Formula	Symmetry	Theory	Calculated least direct gap [eV]
CuAt	F-43m	HSE06 hybrid DFT	1.35